Computed values

## PdRb₂Te₂ (No. 71)
r²SCAN+rVV10 results
average vibrational frequency of the rubidium atoms: 71 1/cm
average vibrational frequency of the palladium atoms: 131 1/cm
average vibrational frequency of the tellurium atoms: 99 1/cm

## Bi₂SrBaO₆ (No. 4)
HSE06+SOC results
S (undoped, 600 K): -318 uV/K
S (undoped, 900 K): -219 uV/K

## Al₂Ge₂O₇ (No. 14), hole-type charge carriers
r²SCAN+SOC results
thermoelectric power (TEP) at 600 K with doping of 1e+18 per cubic centimetre: 820 uV/K
thermoelectric power (TEP) at 600 K with doping of 1e+19 per cubic centimetre: 622 uV/K
thermoelectric power (TEP) at 600 K with doping of 1e+20 per cubic centimetre: 424 uV/K
thermoelectric power (TEP) at 600 K with doping of 1e+21 per cubic centimetre: 229 uV/K

## PdY₆Br₁₀ (No. 2), hole-type charge carriers
r²SCAN+SOC results
remark: The undoped crystal's own electrons and holes change the coefficient by 10 μV/K or more up to 10¹⁹ per cm³ at 600 K and up to 10²⁰ at 900 K, and the second set's often at heavier doping and lower temperature too. Those values, of which some even have their sign reversed, hang on the gap, and on giving electrons and holes the same relaxation time. r2SCAN usually makes a gap too narrow. HSE06 gives these bands a gap of 0.72 eV
thermoelectric power (TEP) at 300 K with doping of 1e+18 per cubic centimetre: 569 uV/K
thermoelectric power (TEP) at 300 K with doping of 1e+19 per cubic centimetre: 372 uV/K
thermoelectric power (TEP) at 300 K with doping of 1e+20 per cubic centimetre: 187 uV/K
thermoelectric power (TEP) at 300 K with doping of 1e+21 per cubic centimetre: 43 uV/K